Simulation summary

When PtCd2In (P4/mmm) is calculated with DFT-PBEsol, the lowest optical phonon at the zone centre (negative if imaginary) is 63.22 cm⁻¹, the resistivity from phonons at 300 K (in the basal plane) is 9.673 μΩ cm, the resistivity from phonons at 300 K (along c) is 10.40 μΩ cm, the electron-phonon coupling constant λ is 0.434 and the electrons' mean free path at 300 K is 10.55 nm.
We ran DFT-r2SCAN on AgCu2SbTe4 (I-42m) (-1.5% biaxial strain in the (110) plane) and found that its volume is 29 Å³ per atom.
When SrGeF₆ (R-3, #148) is calculated with HSEsol+SOC, the calculated band gap is 8.9 eV.
We ran PET-OMat-S (machine-learned potential) on Ca2VO3 (Immm) (-1.6% uniaxial strain along [010]) and found that its highest zone-centre vibration of the computed cell is 490.5 cm⁻¹, its energy relative to the unstrained cell is 2.404 meV/atom and its uniaxial stress, positive in tension is -3.834 GPa.
When Ga5Al3Sb4As4 (Amm2) (+1.5% uniaxial strain along [100]) is calculated with DFT (LDA) (remark: doubtful: the gap is so narrow that the bands may be crossed or inverted), the calculated smallest direct gap is 0.052 eV.
We ran vdW-DF-C09 on BaCdF₄ (Cmc2₁, #36) (remark: doubtful: it includes the strain energy of another functional's geometry) and found that its formation energy is -3.2 eV per atom.
We ran PET-OMat-S (machine-learned potential) on HfTiIr4Zn2 (P4/mmm) and found that its elastic constant C44 is 120.1 GPa, its Poisson's ratio (Hill average) is 0.315, its longitudinal speed of sound in a polycrystal is 4.607 km/s, its transverse speed of sound in a polycrystal is 2.393 km/s and its elastic Debye temperature is 322.8 K.
We ran DFT-r2SCAN on Pt₃HgO₆ (Cmmm, #65) and found that its formation energy is -0.6 eV per atom.
We ran DFT-PBEsol on MoPd (Pmma, #51) and found that its density of states within about 0.2 eV of the Fermi level is 0.804 states/eV per atom and its mean Fermi velocity is 3.804 10⁵ m/s.
We ran DFT-r2SCAN on InAl₄P₄As (R3m, #160) (ε_[1-100] = -1%, uniaxial) and found that its volume is 22 Å³ per atom.
We ran optB88-vdW on Zr₂SSeTe₂ (P3m1, #156) (ε_[11-20] = +0.8%, uniaxial) and found that its volume is 28 Å³ per atom.
We ran DFT-PBEsol on LiYRhAs (F-43m, #216) and found that its electron effective mass is 0.42 electron masses.
We ran PBEsol+D3 on Ba2SeTe (P4/mmm) and found that its energy relative to the R-3m structure is 27.81 meV/atom.
When CaMg₂Bi₂ (P-3m1, #164) ((0001) plane strained biaxially by -0.75%) is calculated with SCAN0, the calculated band gap is 1.9 eV.
We ran DFT-HSE06 on In2AlPSb2 (Cm) (at 1 GPa) and found that its longest distance from Sb to its first shell of neighbours is 2.813 Å and its change in volume is -1.719 %.
We ran DFT-HSE06 on CsRbHgTe (F-43m) and found that its calculated band gap is 2.5 eV.
When Cd3Sn2S3Se2 (R3m) (at 2 GPa) is calculated with DFT-r2SCAN, the lowest optical phonon at the zone centre (negative if imaginary) is 44.21 cm⁻¹.
When TaPtAl (F-43m, #216) is calculated with MS2, the calculated band gap is 0.6 eV.
We ran PET-OMat-S (machine-learned potential) on Cd5ZnTeS3Se2 (Cm) and found that its volume is 28 Å³ per atom.
When Y₂AuCu₃ (P4mm, #99) is calculated with DFT-r2SCAN, the formation energy is -0.3 eV per atom.
We ran DFT-r2SCAN on Cs₂SnHgCl₆ (R-3, #148) (remark: doubtful) and found that its electron effective mass is 0.24 electron masses.
When Ti2CGe MAX phase (P63/mmc) (+1.5% biaxial strain in the (10-10) plane) is calculated with HSE03, the density of states within about 0.2 eV of the Fermi level is 0.326 states/eV per atom, the energy relative to the unstrained cell is 7.067 meV/atom and the mean in-plane stress, positive in tension is 5.561 GPa.
We ran DFT-PBEsol on CuAl₂Se₃I (Cm, #8) (pressure: 4 GPa) (remark: without LO-TO splitting) and found that its highest zone-center phonon is 404 cm⁻¹.
When La₃AlO (Pm-3m, #221) is calculated with DFT-PBEsol, the volume is 25 Å³ per atom.
When Te₂SbAsI₂ (Pm, #6) is calculated with TASK, the calculated band gap is 1.2 eV.
We ran DFT-r2SCAN on SnGe₆Si (I-4, #82) and found that its volume is 24 Å³ per atom.
As measured, Li2ZrO3 (C2/c) has a formation enthalpy of -1760.2 kJ/mol (298.15 K). When Li₂ZrO₃ (Cmmm, #65) is calculated with SCAN+rVV10, the formation energy is -3.1 eV per atom.
When NaLiTe (F-43m, #216) is calculated with DFT-HSE06, the calculated smallest direct gap is 3.307 eV.
When In₄BAs₄Sb (R3m, #160) is calculated with SevenNet-0 (machine-learned potential) (remark: without LO-TO splitting), the highest zone-center phonon is 471 cm⁻¹.
We ran DFT-HSE06 on LiAgHgSiSe₃Te (P1, #1) and found that its calculated band gap is 1.3 eV.
When CdZn₄SSe₄ (Imm2, #44) is calculated with DFT-r2SCAN (remark: without LO-TO splitting), the highest zone-center phonon is 295 cm⁻¹.
We ran r2SCAN+D3(BJ) on Ba₄SbI₂Cl₃ (Cm, #8) and found that its formation energy is -2.3 eV per atom.